DFT results

Q: What does r2SCAN+rVV10 give for an atomically thin sheet of monoclinic Pt2SSe3 (Cm) (number of layers: 1) (remark: doubtful)?
A: The CBM depth below vacuum is 4.62 eV.

Q: What does revPBE give for the (100) surface of SiGeO4 (Cmmm) (12.3 Å film)?
A: The CBM depth below vacuum is 5.35 eV.

Task: estimate the HSE06@PBE result for an atomically thin sheet of Al3In3Se4S2 (remark: doubtful).
Answer: CBM depth below vacuum 3.66 eV

Task: estimate the HSE06 result for a (010)-oriented surface of orthorhombic HfTiS4 (hafnium titanium sulfide) (Cmmm) (film 8.4 angstroms in thickness).
Answer: CBM depth below vacuum 5.48 eV

Q: What does PBEsol give for wurtzite CdO (11-20) (film 5.5 angstroms in thickness)?
A: The CBM depth below vacuum is 4.95 eV.

Q: What does PBEsol+D3(BJ) give for chalcopyrite MgSiAs2 (110) (I-42d) (film 10.5 angstroms in thickness)?
A: The CBM depth below vacuum is 4.28 eV.

Q: What does r2SCAN give for an atomically thin sheet of trigonal ScGe2SbSe5 (P3m1) (number of layers: 1) (remark: doubtful)?
A: The CBM depth below vacuum is 4.08 eV.

Q: What does PBEsol give for wurtzite MgO (10-10) (film 14.3 angstroms in thickness)?
A: The CBM depth below vacuum is 2.58 eV.
Experiment gives MgO (Fm-3m) an electron affinity of 1 eV.

Task: estimate the B3LYP result for the (010) surface of wolframite-type ScTaO4 (P2/c) (5.7 Å film).
Answer: CBM depth below vacuum 2.45 eV

Q: What does revPBE+D3(BJ) give for the (11-20) surface of AlB2N3 (P3m1) (8.2 Å film)?
A: The CBM depth below vacuum is 2.87 eV.

Q: What does r2SCAN give for monoclinic MgGeO3 (100) (C2/m) (film 6.2 angstroms in thickness)?
A: The CBM depth below vacuum is 4.05 eV.

Q: What does PBE give for theta-Al2O3 (110) (film 11.4 angstroms in thickness)?
A: The CBM depth below vacuum is 3.15 eV.
In the lab, Al2O3 (phase not stated) shows an electron affinity of 1.35 eV.

Q: What does PBE give for hexagonal SiPb (10-10) (P63mc) (film 3.8 angstroms in thickness)?
A: The CBM depth below vacuum is 4.07 eV.

Task: estimate the PBEsol result for trigonal SiSn (11-20) (P3m1) (d_slab = 6.4 Å, hydrogen termination).
Answer: CBM depth below vacuum 3.32 eV

Task: estimate the PBE0@PBE result for tetragonal SrMoO4 (001) (film 12.2 angstroms in thickness).
Answer: CBM depth below vacuum 2.57 eV

Q: What does PBE give for the (0001) surface of alpha-quartz GeO2 (P3221) (7.6 Å film)?
A: The CBM depth below vacuum is 5.38 eV.